Task: estimate the r²SCAN+rVV10 result for tetragonal AgCuZnGeTe4 [I-4].
Answer: formation energy -0.20 eV per atom

Q: What does r²SCAN+U give for tetragonal GaCrTeO6 [P4_2nm]?
A: The formation energy is -1.84 eV per atom.

Q: What does r2SCAN meta-GGA give for orthorhombic Sc6Ni2Ru [Immm]?
A: The formation energy is -0.37 eV per atom.

Q: What does r2SCAN meta-GGA give for monoclinic Mg2ZnS3 [Cc]?
A: The formation energy is -1.41 eV per atom.